DFT results

We ran r2SCAN on NbCo4In in F-43m and found that its formation energy per atom is -0.01 eV per atom.
When PbCd<sub>16</sub>Ge<sub>15</sub>N<sub>32</sub> in P1, No. 1 is calculated with r²SCANh, the formation energy per atom is -0.06 eV per atom.